DFT results

## NaO (P-6m2)
r2SCAN+D3(BJ)-ATM results
calculated energy gap: 2.18 eV

## SeP₂O₆F₂ (P-3)
rVV10 results
lowest zone-center optical phonon frequency (negative if imaginary): 46.80 1/cm

## Si2SO3 (C2)
DFT-PBEsol results
maximum phonon frequency at Γ (simulation cell): 1048 1/cm
SiS₂–SiO₂ mixing energy (I-42d endmembers as reference): 62.68 meV per atom

## Ta₄CoSi (I422)
r2SCAN+rVV10 results
V/N: 15.6 Å^3/atom

## Ba2ZrGeO6 (Fm-3m)
DD-PBE0 results
calculated energy gap: 6.16 eV

## Zr₂NiZn (P4/mmm)
AM05 results
ΔH_f: -0.30 eV/atom

## Rb₂LaBiTe₄ (P2/m)
PET-OMAD-S (machine-learned potential) results
ΔH_f: -0.94 eV/atom

## SrSbBiO₆ (P312)
DFT (r2SCAN) results
lowest zone-center optical phonon frequency (negative if imaginary): 109.5 1/cm
average electronic part of the relative permittivity: 3.666
static refractive index n(0) averaged over directions: 1.915
Δn (n_e − n_o): -0.263

## ZrTi2O6 (Cm), at 2.5 GPa
DFT (r2SCAN) results
lowest zone-center optical phonon frequency (negative if imaginary): 108.2 1/cm
average electronic part of the relative permittivity: 5.396
static refractive index n(0) averaged over directions: 2.323

## AcBr2I (Cmcm), +3% uniaxial strain along [010], other dimensions held
DFT-PBEsol results
lowest zone-center optical phonon frequency (negative if imaginary): 39.69 1/cm
average electronic part of the relative permittivity: 4.798
static refractive index n(0) averaged over directions: 2.190

## SrLaAgSn (F-43m)
WC results
V/N: 29.0 Å^3/atom

## LaY4Cd (P4/mmm)
hybrid DFT (HSE06) results
DOS within ~0.2 eV of E_F: 1.146 states/eV per atom
VRH shear modulus G: 24.38 GPa
Young's modulus E in the Hill approximation: 60.55 GPa
single-crystal elastic constant C11: 73.98 GPa
single-crystal elastic constant C12: 15.21 GPa
single-crystal elastic constant C13: 30.79 GPa

## ordered GeS₀.₂Te₀.₈ (R-3m)
BEEF-vdW results
calculated smallest valence-to-conduction band gap at the same k-point: 0.276 eV

## NbIrZn (P-6m2)
DFT (r2SCAN) results
remark: without LO-TO splitting
highest Γ-point phonon frequency: 255 1/cm

## Zr2CSi (Pmc21)
PET-MAD-S 1.6 (machine-learned potential) results
V/N: 14.7 Å^3/atom

## KSeAsS (Cc)
DFT-PBEsol results
calculated energy gap: 1.47 eV

## FeCo₃Sn₈ (P422)
PET-OMat-S (machine-learned potential) results
ΔH_f: -0.04 eV/atom

## Rb₂AuCuSe₂ (C2/m), ε_[100] = +2%, uniaxial
DD-r2SCANH results
calculated smallest valence-to-conduction band gap at the same k-point: 3.134 eV

## ordered Rb₀.₅K₀.₅O (C2/c), ε_[001] = +0.75%, uniaxial
DFT-PBEsol results
lowest zone-center optical phonon frequency (negative if imaginary): 65.47 1/cm

## K₂Ca₂BiAs (P4mm), +0.75% (001) biaxial strain
DFT-PBEsol results
remark: doubtful
average electronic part of the relative permittivity: 6.641
static refractive index n(0) averaged over directions: 2.577

## WAl (P4/mmm), lattice fixed to that of TiAl
EAM (force field) results
remark: without LO-TO splitting
highest Γ-point phonon frequency: 274 1/cm

## CdCu₂GeTeSe₃ (Cm)
DFT-PBEsol results
VRH shear modulus G: 23.20 GPa
Young's modulus E in the Hill approximation: 61.91 GPa
Hill-averaged Poisson ratio: 0.334
longitudinal wave speed c_L in a polycrystal: 3.981 km/s
polycrystalline transverse sound velocity: 1.986 km/s
elastic Debye temperature θ_D: 230.4 K

## KHS (P2₁/m)
BEEF-vdW results
V/N: 24.9 Å^3/atom

## Ti₂ZnGe₃ (Amm2), -2% (100) biaxial strain
PET-OMAD-S (machine-learned potential) results
remark: without LO-TO splitting
highest Γ-point phonon frequency: 313 1/cm